With HSE06 hybrid DFT, we obtain for BeCd2Zn2Se5 [Imm2] a calculated E_gap of 2.1 eV. With r2SCAN meta-GGA, we obtain for ScCoIr2B2 [Cccm] (-1% biaxial strain in the (010) plane) a density of states within about 0.4 eV of the Fermi energy of 0.394 states/eV per atom, a strain energy Es of 3.488 meV/atom and a direction-averaged in-plane stress σip (positive for tension) of -4.771 GPa. Calculations on SrAuSb [#187] with SCAN yield a density of states within about 0.2 eV of the Fermi energy of 0.126 states/eV per atom. With r2SCAN meta-GGA, we obtain for InAl4P3Bi2 [#160] (remark: without LO-TO splitting) a highest Γ-point phonon frequency of 442 cm⁻¹. Calculations on YZrSnC [P63mc] with rVV10 yield a formation enthalpy of -0.7 eV/atom. With HISS, we obtain for Ba2IrZnN [P4/mmm] (-1% uniaxial strain along [110]) a mean atomic volume of 25 Å^3/atom. Calculations on InAl5P4As2 [P3m1] with r2SCAN50 yield a calculated smallest direct gap of 4.503 eV. Calculations on spinel MgV2O4 with r2SCAN meta-GGA (remark: not the ground state; doubtful: the result may have an error that comes from the set-up or the analysis; without LO-TO splitting) yield a highest Γ-point phonon frequency of 685 cm⁻¹. Calculations on SrZn2O3 [Immm] with r2SCAN+D3(BJ) (remark: doubtful: it includes the strain energy of another functional's geometry) yield a formation enthalpy of -2.1 eV/atom. With PET-OMAD-S (machine-learned potential), we obtain for CuHgGaTe3 [#8] a mean atomic volume of 29 Å^3/atom. With GGA-PBEsol, we obtain for Mg4CdZnO6 [#164] (uniaxial [0001] strain of -2.4%, laterally clamped) a calculated E_gap of 2.4 eV. With PET-MAD-S 1.6 (machine-learned potential), we obtain for Pb3CdS2Se2 [#160] (+1.2% shear deformation between [11-20] and [1-100]) a lowest optical-branch frequency at the BZ center (negative for an imaginary mode) of 35.70 cm⁻¹. With GGA-PBEsol, we obtain for Sr6CuN [#12] a bulk elastic modulus of 19 GPa. Calculations on Y2Mn2IrRuGe4 [C222] with r2SCAN meta-GGA yield an average distance d_avg from Ir to the 4 nearest atoms of 2.491 angstrom. With DFT-LDA, we obtain for AlSiSe [#166] (fixed AlSiS cell) a calculated smallest direct gap of 1.689 eV. With r2SCAN meta-GGA, we obtain for Pd3Cu2 [#166] (under 8 GPa) a density of states within about 0.2 eV of the Fermi energy of 0.802 states/eV per atom.